Calculated properties

Crystal	Space group	Method	Remark	Formation energy from the elements [eV per atom]	experiment
KScPo2	P63/mmc	vdW-DF-C09	-	-1.07	-
K2NiF4-type dicalcium silicate	I4/mmm, #139	TM	-	-3.07	Ca2SiO4 (β (larnite), P21/c): formation enthalpy -2255 kJ/mol (298.15 K)
TaRu₂	Cmmm, #65	DFT-LDA	-	-0.24	-
BaNi₂Si	Pmmn, #59	PET-OMat-S (machine-learned potential)	-	-0.43	-
δ-Al₃Ni₂	P3̄m1, #164	RPA@r2SCAN	-	-0.58	formation enthalpy -67.5 kcal/mol (298 K)
Bi2S2Se	R3m	DFT-LDA	-	-0.43	-
SrCaCd₂Sn₂	P3m1, #156	HSE06 hybrid DFT	-	-0.57	-
MnZnGa	P4/nmm, #129	r2SCAN-L	doubtful: it includes the strain energy of another functional's geometry	-0.08	-
Hf₂AgNi	Amm2, #38	r2SCAN meta-GGA	-	-0.09	-
Pt₃In₄	Cmmm, #65	HSE06 hybrid DFT	doubtful: it includes the strain energy of another functional's geometry	-0.59	-
Al3NP2	P3m1	SCAN+rVV10	-	-0.75	-
Au₂CuAg₂Sn	R3m, #160	DFT (PBEsol)	-	0.14	-
Cu₃Ga	I4/mmm, #139	r2SCAN+rVV10	-	-0.11	-
Zr₂PdCu₃Al₂	P3m1, #156	DFT (PBEsol)	-	-0.49	-
In₃BN₄	P4̄3m, #215	DFT-LDA	doubtful: it includes the strain energy of another functional's geometry	-0.22	-
silver metaborate (AgBO₂)	I4̄2d, #122	r2SCAN meta-GGA	-	-1.58	-
B5N2P2As	I-4m2	DFT (PBEsol)	-	-0.20	-
HfTi3Zr4N2	Fmmm	optB86b-vdW	doubtful: it includes the strain energy of another functional's geometry	-0.79	-
V₃NbN₄	Pmm2, #25	HSE06 hybrid DFT	doubtful: it includes the strain energy of another functional's geometry	-1.26	-
PdAgN₂	P6₃/mmc, #194	DFT (PBEsol)	-	0.92	-
CsRb₂LuI₆	R3, #146	r2SCAN+D3(BJ)	doubtful: it includes the strain energy of another functional's geometry	-1.87	-
CdZn₃SeTe₃	Amm2, #38	PET-MAD-S 1.6 (machine-learned potential)	-	-0.64	-
La₄Cu₃Ge	Pmm2, #25	MACE-MPA-0 (machine-learned potential)	-	-0.34	-
B3 titanium nitride	-	HSE06 hybrid DFT	doubtful: it includes the strain energy of another functional's geometry	-1.57	TiN (rock-salt (B1), Fm-3m): formation enthalpy -338 kJ/mol (293 K)